1. monoclinic zirconia (P2₁/c), C–Si complex (C_O–Si_Zr), defect charge +3, S = 1/2, O position (3 × Zr, d_avg = 2.09 Å), ~C1 point symmetry: r²SCAN on HSE06 geometries net spin on all the C atoms 0.54 electrons, net spin on all the O atoms 0.29 electrons, net spin on all the Si atoms 0.02 electrons, net spin on all the Zr atoms 0.14 electrons
2. beta-silicon carbide, Mg substitutional on Si (Mg_Si), 3C polytype, 0 charge state, S = 1, approximately C_3v symmetry: HSE06 net spin on all the C atoms 1.85 electrons, net spin on all the Mg atoms 0.10 electrons, net spin on all the Si atoms 0.05 electrons
3. germanium (Ge), C–vacancy complex (C_Ge–V_Ge), expt. lattice, Q = -3, spin state S = 1/2, point symmetry ≈ Cs: PBEsol on HSE06 geometries net spin on all the C atoms 0.34 electrons, net spin on all the Ge atoms 0.66 electrons
4. carbon (C) (Fd3̄m), Mg–C complex (Mg_C–Cᵢ), q = -1, S = 1/2, approximate Cs symmetry: HSE06 net spin on all the C atoms 1.00 electrons, net spin on all the Mg atoms 0.00 electrons
5. hafnium oxide (HfO₂) (Pca2₁), C–vacancy complex (C_O–V_O), charge state +3, total spin 1/2, O sites with CN = 3 (avg. O–Hf 2.10 Å) and CN = 4 (avg. 2.18 Å), point group ≈ C1: r²SCAN on HSE06 geometries (remark: the electron may be partly the host's own) net spin on all the C atoms 0.65 electrons, net spin on all the Hf atoms 0.11 electrons, net spin on all the O atoms 0.23 electrons
6. monoclinic gallium oxide, C–Li complex (C_O–Li_Ga), charge state +1, S = 1/2, at the Ga site coordinated by 6 O (average distance 2.00 Å) and the O site coordinated by 4 Ga (average distance 2.01 Å), approximately Cs symmetry: HSE06 (remark: this charge is never the stable one) net spin on all the C atoms 0.60 electrons, net spin on all the Ga atoms 0.09 electrons, net spin on all the Li atoms 0.05 electrons, net spin on all the O atoms 0.26 electrons